When Si: the Si(001) surface with 2 F and 2 O added, structure d2c30b is calculated with PBEsol, the energy difference ΔE with respect to the starting configuration is -1.00 eV.